Simulation summary

* lone Rh adatom on an Ni-doped Rh(111) surface (1/4 of top-layer sites substituted): DFT (PBEsol) (remark: functionals disagree on its spin; the added element's arrangement is assumed) shortest distance to an Rh atom at the transition state of the lowest-barrier hop 2.37 Å, zTS − z_top(clean) for the lowest-barrier hop 1.86 Å, Bader charge at the saddle point of the lowest-barrier hop -0.01 e, absolute Hirshfeld spin moment of the adatom at the saddle point of the easiest hop 0.27 Bohr magnetons